Simulation summary

t-ZrO$_{2}$, point defect Li$_\text{Zr}$; DD-RSH-CAM (remark: this charge state isn't settled); magnitude of the Li displacement from its lattice site for defect charge +2: 0.60 Å; nearest-neighbour Li–O distance, charge state 0: 1.89 Å; magnitude of the Li displacement from its lattice site for defect charge 0: 0.61 Å